Within GLLB-SC, rhombohedral gallium(III) fluoride is found to have a computed band-gap energy of 8.41 eV. Experimentally, GaF3 (R-3c) has a band gap of 9.8 eV.
HfGeSi2O8 (C222) was studied in LAK, where its computed band-gap energy equals 4.57 eV.